Calculations on FePdBr4 (#82) with r2SCAN+U+rVV10 yield an ab-plane effective electron mass of 1.7 mₑ and an effective mass of electrons along the crystallographic c axis of 9.4 mₑ.
With r2SCAN+rVV10, we obtain for PbAl2I2Br6 (#12) an electron effective mass at 9° from the a axis of 0.72 mₑ, a m_e* (9° from c*) of 1.0 mₑ and a m_e* along b of 1.6 mₑ.
With DFT-r2SCAN, we obtain for Li4Pb3O8 (R-3m) an ab-plane effective electron mass of 0.34 mₑ and an effective mass of electrons along the crystallographic c axis of 0.49 mₑ.
With r2SCAN+rVV10, we obtain for C10H9ClN2O4 (#4) an electron effective mass along a of 17 mₑ and a m_e* along b of 19 mₑ.
With r2SCAN+rVV10, we obtain for C11H7N (#4) an electron effective mass along a of 2.2 mₑ, a m_e* along b of 6.0 mₑ and a m_e* (⊥ ab) of 8.2 mₑ.
With DFT-r2SCAN, we obtain for CuNbO3 (#167) an ab-plane effective electron mass of 0.78 mₑ and an effective mass of electrons along the crystallographic c axis of 0.41 mₑ.
With r2SCAN+rVV10, we obtain for MgGaBr3 (#62) a m_e* along b of 0.57 mₑ, an electron effective mass along a of 0.59 mₑ and an effective mass of electrons along the crystallographic c axis of 16 mₑ.
With DFT-r2SCAN, we obtain for Rb2SrCeO4 (#10) a m_e* along b of 14 mₑ.